| Crystal | Symmetry | Method | Result |
|---|---|---|---|
| monoclinic titanium niobium selenide TiNb4Se10 | Pm | r2SCAN+rVV10 | crystal density 4.96 g/cm3; decomposition energy (negative if stable) 99 meV per atom; crystal binding energy relative to isolated atoms 4.90 eV atom⁻¹ |
| monoclinic chromium niobium selenide CrNb5Se8 | Pm | r2SCAN | cell volume per atom 21.9 Å³/atom |